Calculated properties

| Crystal | Space group | Case | Theory | Remark | Result |
|---|---|---|---|---|---|
| gas-phase DEA reaction MgBr2 + e⁻ → MgBr⁻ + Br | - | - | CCSD(T)//ωB97X-D3(BJ) | not checked against measurements | 0 K thermochemical threshold energy 2.42 eV |
| isolated slab with 5 metal-atom layers built from bulk ferroelectric Pca21 HfO2 in the (111) orientation | - | polar c axis, +1.5% in-plane biaxial strain, unpassivated | r2SCAN+rVV10 | not checked against measurements | bulk stress σ_xx at the same strain (x along the 7.21 Å in-plane cell edge, tension positive) 5.54 GPa; σ_22 for bulk material strained to match the film (axis 2 in-plane and perpendicular to the 7.21 Å cell edge, tension positive) 5.96 GPa; magnitude of the in-plane shear stress along the 7.21 Å cell edge in the bulk crystal at the same strain 0.56 GPa |
| bare Cu(111) slab | - | inhibitor layer of phenol (bound by phenol → C6H5O* + ½ H2), slab cell with a surface area of 1.48 nm² | optB88-vdW//r2SCAN+rVV10 | r2SCAN+rVV10 missed its lab check on layers' densities and losses; the full layer is bonded otherwise than a lone molecule | ΔE per molecule added, θ = 4 → 4.7 nm⁻² -1.07 eV; ΔE per molecule added, θ = 4.7 → 5.4 nm⁻² 0.14 eV |
| boron nitride | No. 216 | H_N defect, defect charge of +2 | r2SCAN | - | off-center displacement of H 0.23 Å |
| rutile-structured TiO2 with Ti-site co-substitution of 1 In and 1 V per 8-f.u. supercell | - | most stable of the configurations considered, sp. gr. P1, a ≤ b (ideal rutile axes), single domain at 0 K, cell fixed at its stress-free shape and volume | LDA | the same calculation in r2SCAN+rVV10 missed its lab check; the cell is polar, so this may be a frozen ferroelectric's response; undoped rutile TiO2 comes out much too soft | ε_r along c between E = −1 and +1 MV/cm 68.1; P(1 MV/cm) − P(0) along c in the stiffer sense 5.93 μC/cm2; energy-storage density W at E = 1 MV/cm (E ∥ c, stiffer polarity) 2.95 J/cm³; electric polarisation induced by a 1 MV/cm field in the more polarisable sense of the c axis 5.95 μC/cm2; energy storage density at 1 MV/cm in the softer direction along the c axis 2.96 J/cm³ |
| bare TiN(100) | - | reaction [C4H9O3P]H* + RuCp2 → [C4H9O3P]Ru(C5H5)* + CpH (RuCp2 = bis(cyclopentadienyl)ruthenium) at a full inhibitor layer of butylphosphonic acid (bound by BuPO3H2 → PC4H10O3* + ½ H2; 5.6 per nm²), less one molecule per cell,, 1.78 nm² cell, gas at 10 Pa | transition-state theory on r2SCAN+rVV10 | not checked against measurements; with estimated vibrations | log₁₀ of the net reaction rate per surface site (s⁻¹) at 150 °C, side reactions ignored -25.9; log₁₀ of the net reaction rate per surface site (s⁻¹) at 250 °C, side reactions ignored -20.9; log₁₀ of the net reaction rate per surface site (s⁻¹) at 350 °C, side reactions ignored -17.4 |
| gas-phase ion-pair formation e⁻ + InCl2(SMe) → InCl(SMe)⁺ + Cl⁻ + e⁻ | - | - | PBE0-D3(BJ)//ωB97X-D3(BJ) | not checked against measurements | 0 K thermochemical threshold energy 7.57 eV |
| gas-phase reaction [ZnH(NMe2)]2 → 2 ZnH(NMe2) | - | - | a collision-limit estimate on CCSD(T)//PBE0-D3(BJ) | not checked against measurements | upper limit of log10 k∞ (k∞ in s⁻¹) at 200 °C 1.2; upper limit of log10 k∞ (k∞ in s⁻¹) at 300 °C 4.3; upper limit of log10 k∞ (k∞ in s⁻¹) at 400 °C 6.3 |
| amorphous In-Ga-Zn oxide (In:Ga:Zn = 3:2:1) | - | O vacancy (charge +1; the missing O was bonded to 3 In and 1 Ga; nearest metals Ga at 1.5 Å, In at 1.9 Å, In at 2.3 Å, In at 2.9 Å and Ga at 3.7 Å) | HSE06 | not checked against measurements; a learned potential made the glass | energy above the average of the two neighbouring charge states (positive values indicate a form that is never stable) 0.84 eV |
| InGaZnO4 (amorphous, low density, 5.24 g/cm³) | - | O atom (bonded to 1 In, 1 Ga and 1 Zn at 1.84 to 2.20 Å), defect-free, melt-quenched sample 4 | r2SCAN | such values missed their lab check; a learned potential made the glass | ¹⁷O quadrupolar coupling constant C_Q 3.78 MHz; quadrupolar asymmetry parameter η_Q 0.38 |
| bare Pt(111) slab | - | reaction Ru(tmm)(CO)3 → Ru(tmm)(CO)2* + CO* (Ru(tmm)(CO)3 = tricarbonyl(trimethylenemethane)ruthenium) at a full inhibitor layer of ethanol (bound by EtOH → C2H5O* + ½ H2; 4.2 per nm²), less one molecule per cell,, slab cell with a surface area of 1.67 nm² | r2SCAN+rVV10 | not checked against measurements | ΔE_r for forming the adsorbed products from the non-interacting reactants -0.66 eV |
| amorphous SiO2 with 4.1 OH per nm² | - | reaction O-H* + Si2H6 → O-SiH2(SiH3)* + H2, 1.45 nm² cell, gas at 10 Pa | transition-state theory on HSE06-D3(BJ)//r2SCAN+rVV10 | r2SCAN+rVV10 missed its lab check on sticking probabilities; one patch of a glass that a learned potential made; the slab has a lower form | log₁₀ of the net reaction rate per surface site (s⁻¹) at 150 °C, side reactions ignored -11.5; log₁₀ of the net reaction rate per surface site (s⁻¹) at 250 °C, side reactions ignored -9.4; log₁₀ of the net reaction rate per surface site (s⁻¹) at 350 °C, side reactions ignored -7.9; log₁₀ of the net reaction rate per surface site (s⁻¹) at 450 °C, side reactions ignored -6.9 |
| pseudomorphic In0.5Al0.5As on In0.5Ga0.5As(001) | - | Al atom (bonded to 4 As at 2.48 Å; 0.7 Å into the In0.5Al0.5As from the interface) in a stack | HSE06 ΔSCF | atoms' shifts narrowly missed their lab check; one small model of the interface; the alloy is an ordered stand-in; the frozen core made Al's shifts 12% off in test molecules | core-level shift (CLS) of Al 2p from its mean binding energy at interior sites of the In0.5Al0.5As -0.03 eV |
| β-phase Si3N4(0001) with surface group densities of 6.0 nm⁻² (NH2) and 6.0 nm⁻² (NH) | - | reaction N-Ti(NMe2)3* + NH3 → N-Ti(NH2)(NMe2)2* + HNMe2 (co-reactant's ligand exchange; following N-H* + Ti(NMe2)4 → N-Ti(NMe2)3* + HNMe2; the grafted Ti is bonded to one NH of the surface), lateral cell area of 1.50 nm² | transition-state theory on RPBE//r2SCAN+rVV10 | r2SCAN+rVV10 missed its lab check on barriers | log10 of the number of barrier crossings per second per free site from the gas at 1 Torr, 100 °C -10.6; log10 of the number of barrier crossings per second per free site from the gas at 1 Torr, 200 °C -7.8; log10 of the number of barrier crossings per second per free site from the gas at 1 Torr, 300 °C -6.0; log10 of the number of barrier crossings per second per free site from the gas at 1 Torr, 400 °C -4.7 |
| amorphous oxide with a metal composition of In:Ga:Zn = 3:1:2 | - | O atom (of those within 4 Å) whose 1s level changes most at an O vacancy holding one H (charge +1) | LAK ΔSCF on r2SCAN geometries | not checked against measurements; a learned potential made the glass; without the cell's charged background, about 0.2 eV higher per unit of positive charge; some sites aren't minima in HSE06; some sites include a lasting rearrangement of the glass | average O 1s binding energy shift of 19 sites with respect to the O average in the defect-free film -0.03 eV; O 1s chemical shift with respect to the average O 1s binding energy in the defect-free film, lowest of 19 sites -0.86 eV; O 1s core-level binding energy shift relative to the O average in the defect-free film (maximum over 19 sites) 0.75 eV |
| 4H-silicon carbide | No. 186 | Ca_Si defect, 4H, Si(k) site, charge state +1, 3 unpaired electrons, free-carrier scattering neglected, defect concentration 1 × 10²⁰ cm⁻³, directionally averaged | HSE06 (partly with r2SCAN force constants) + T-matrix and Boltzmann transport | the same calculation in r2SCAN missed its lab check on dopants that give free carriers; leaves out scattering by the defect's spin or reorientation; from a small supercell, whose images affect the defect strongly | lattice thermal conductivity κ_L at 300 K in the mass-only approximation for defect scattering 406 W/m·K |
| amorphous Al2O3 film surface with an areal OH density of 7.2/nm² | - | reaction O-H* + Mo(NtBu)2(NMe2)2 → O-Mo(NtBu)2(NMe2)* + HNMe2 (Mo(NtBu)2(NMe2)2 = bis(tert-butylimido)bis(dimethylamido)molybdenum) at a full inhibitor layer of aniline (bound by aniline + OH* → C6H6N* + H2O; 4.5 per nm²), less one molecule per cell,, 1.11 nm² slab cell, gas phase at 10 Pa | transition-state theory on HSE06-D3(BJ)//r2SCAN+rVV10 | not checked against measurements; crowded by its periodic images; from a constrained structure, not a true saddle; one patch of a glass that a learned potential made; the final products' energy is unknown; the slab has a lower form; with estimated vibrations | log₁₀ of the net reaction rate per surface site (s⁻¹) at 150 °C, side reactions ignored -74.1; log₁₀ of the net reaction rate per surface site (s⁻¹) at 250 °C, side reactions ignored -61.0; log₁₀ of the net reaction rate per surface site (s⁻¹) at 350 °C, side reactions ignored -52.1 |
| bare Ru(0001) slab | - | reaction RuCpEt(CO)2 → Ru(C5H5)Et(CO)* + CO* (RuCpEt(CO)2 = dicarbonyl(cyclopentadienyl)(ethyl)ruthenium) at a full inhibitor layer of acetic acid (bound by AcOH → C2H3O2* + ½ H2; 7.6 per nm²), less one molecule per cell,, 1.57 nm² slab cell, gas phase at 10 Pa | transition-state theory on optB88-vdW//r2SCAN+rVV10 | not checked against measurements; a structure isn't fully relaxed; from a constrained structure, not a true saddle; the final products' energy is unknown; with estimated vibrations | log₁₀ of the net reaction rate per surface site (s⁻¹) at 150 °C, side reactions ignored -25.8; log₁₀ of the net reaction rate per surface site (s⁻¹) at 250 °C, side reactions ignored -21.4; log₁₀ of the net reaction rate per surface site (s⁻¹) at 350 °C, side reactions ignored -18.4 |
| gas-phase dissociative attachment (e + AgCl(N2) → N2 + AgCl⁻) | - | - | ωB97M-V//ωB97X-D3(BJ) | not checked against measurements | 0 K thermochemical threshold energy -0.97 eV |
| Mo(CH3NCH2)(N(CH3)2)/Mo(111) | - | - | rev-vdW-DF2 | - | net Bader charge of the adsorbate -0.79 e; ΔΦ_ads at an area of 1.2 nm² per adsorbate -0.69 eV; upper end of the adsorbate's harmonic vibrational spectrum 3005 cm-1 |
| surface dissociation step HN(CH3)2* + * → N(CH3)2* + H* on Al/Rh-terminated RhAl(110) | - | - | r2SCAN+rVV10//rev-vdW-DF2 | the same calculation in rev-vdW-DF2 missed its lab check | E_TS − E_IS, with the adsorbed reactant as initial state 1.06 eV; E_TS relative to the gas-phase reactant -0.14 eV |
| a regular Si-Si bond with added N near the interface of nitrided SiO2 on Si(001) | - | 1.2 Å into the Si from interface 1 | HISS | one site in one model; the same calculation in HSE06 missed its lab check | (0/-1) charge transition level above the Si VBM 0.40 eV |
| titanium disilicide | No. 70 | Ge_i defect | RPBE on r2SCAN geometries | not checked against measurements; it pushes an atom of Si off its site | dissolution energy of Ge, referenced to bulk Ge 2.65 eV |
| SiH2Cl2 adsorbed on hydroxylated β-Ga2O3(010), with 5.8 terminal OH and 5.8 bridging OH per nm² | - | coverage 0.73 per nm², reacted: split into SiH2Cl (on O) and Cl (on Ga), 1 Si-Cl bond opened | HSE06-D3//r2SCAN+rVV10 | not checked against measurements; other products may be lower | reaction energy for chemisorption from the gas, with reaction at the surface (negative = exothermic) -1.76 eV |